DFT results

formula, case, method, remark, "change in ideal work of separation per segregant atom, Rice-Wang thermodynamic model, segregant remaining at its as-fractured site (negative if embrittling) [eV]"
Ir (fcc) sigma-9 (114)[1-10] symmetric tilt boundary containing Ti, one solute per 1.25 nm² of boundary area, RPBE, only its sign in r2SCAN was checked against measurements; the parted cell's thin grains changed as it relaxed, 0.51